Computed values

transition state for gas-phase ligand exchange between CrO2Cl2 and SiH2I2 to give CrO2ClI and SiH2ClI, singlet path / ωB97X-D3(BJ) / magnitude of the imaginary frequency: 97 cm-1 / total Hirshfeld charge on the first reactant's atoms: -0.11 e
transition state of the gas-phase abstraction W((CH3)3CN)2(N(CH3)2)2 + H → W((CH3)3CN)2(CH3NCH2)(N(CH3)2) + H2, doublet path / ωB97X-D3(BJ) / magnitude of the imaginary frequency: 1207 cm-1 / total Hirshfeld charge on the first reactant's atoms: 0.07 e / net spin population on the first reactant's atoms: 0.50
the transition state of the gas-phase ligand exchange Ir(Me-amd)(CO)2 + Zn(C2H5)2 → Ir(C2H5)(CO)2 + Zn(Me-amd)(C2H5), singlet path; Me-amd: N,N'-dimethylacetamidinate / ωB97X-D3(BJ) / magnitude of the imaginary frequency: 132 cm-1 / Ir-Zn distance (additional bond between the two reactants): 2.49 Å / Ir-Zn Mayer bond order (additional bond between the two reactants): 0.31 / total Hirshfeld charge on the first reactant's atoms: 0.01 e
the transition state of the gas-phase abstraction ScCp2Cl + SiH3 → ScCp2 + SiH3Cl, doublet path / ωB97X-D3(BJ) / magnitude of the imaginary frequency: 272 cm-1 / Sc-Si distance (additional bond between the two reactants): 2.61 Å / Sc-Si Mayer bond order (additional bond between the two reactants): 0.55 / Sc-H distance (additional bond between the two reactants): 2.42 Å / Sc-H Mayer bond order (additional bond between the two reactants): 0.18 / total Hirshfeld charge on the first reactant's atoms: 0.00 e
transition state of the gas-phase ligand exchange Rh(hfac)(CO)2 + AlCl3 → RhCl(CO)2 + Al(hfac)Cl2, singlet path, step 1 of 2; hfac: hexafluoroacetylacetonate / ωB97X-D3(BJ) / magnitude of the imaginary frequency: 57 cm-1 / total Hirshfeld charge on the first reactant's atoms: 0.27 e
Al(CH3)2(OH) + H2O → Al(CH3)(OH)2 + CH4 TS (protolysis, gas phase), singlet path / ωB97X-D3(BJ) / magnitude of the imaginary frequency: 1244 cm-1 / Al-H distance (additional bond between the two reactants): 1.80 Å / Al-H Mayer bond order (additional bond between the two reactants): 0.14 / total Hirshfeld charge on the first reactant's atoms: -0.03 e
gas-phase transition state leading from RhH(CO)3 and CH3OH to the oxidative-addition product RhH2(CH3O)(CO)3, singlet path / ωB97X-D3(BJ) / magnitude of the imaginary frequency: 1228 cm-1 / total Hirshfeld charge on the first reactant's atoms: 0.21 e
the transition state of the gas-phase oxidative addition Ru(C6H6) + CH4 → RuH(C6H6)(CH3), singlet path, step 1 of 2 / ωB97X-V (remark: spin-contaminated) / magnitude of the imaginary frequency: 158 cm-1 / total Hirshfeld charge on the first reactant's atoms: -0.03 e / magnitude of the net spin population on the first reactant's atoms: 0.00
the transition state in the aqueous cleavage of the Sn-O bond of Sn(OH)3-OSn(OH)3 (a cluster model of SnO2) by water, 3 further explicit waters, in pure water, hydrolysis; at this point: Sn-O breaks / B3LYP-D4/C-PCM / magnitude of the imaginary frequency: 76 cm-1
RuF5 + CH3CH2OH → Ru(CH3CH2O)F4 + HF TS (protolysis, gas phase), quartet path / ωB97X-D3(BJ) / magnitude of the imaginary frequency: 390 cm-1 / total Hirshfeld charge on the first reactant's atoms: -0.11 e / net spin population on the first reactant's atoms: 2.86
transition state of the gas-phase oxidative addition RhCp + HF → RhHCpF, triplet path / ωB97X-D3(BJ) / magnitude of the imaginary frequency: 973 cm-1 / total Hirshfeld charge on the first reactant's atoms: 0.24 e / net spin population on the first reactant's atoms: 1.87
transition state of the gas-phase abstraction Ir(Me-amd)(CO)2 + H → Ir(CH3NC(CH3)NCH2)(CO)2 + H2, doublet path; Me-amd: N,N'-dimethylacetamidinate / ωB97X-D3(BJ) / magnitude of the imaginary frequency: 1314 cm-1 / total Hirshfeld charge on the first reactant's atoms: 0.06 e / net spin population on the first reactant's atoms: 0.48